1. cubic Y$_2$O$_3$ in Ia$\bar{3}$, #206, pair made of nitrogen on the oxygen site and the hydrogen interstitial, charge -1, spin 1/2, about C1 symmetry, nucleus: Y with 6 O at 2.24 to 2.39 Å, 3.75 Å from the atom with the most spin: DFT-HSE06 (remark: hardly checked against measurements for such a metal; this charge is never the stable one; the orbital term is left out, and may be large; the isotropic part lacks core polarization) isotropic hyperfine constant a of yttrium-89 -27.1 MHz, anisotropic ⁸⁹Y hyperfine parameter b (A∥ = a + 2b) -2.99 MHz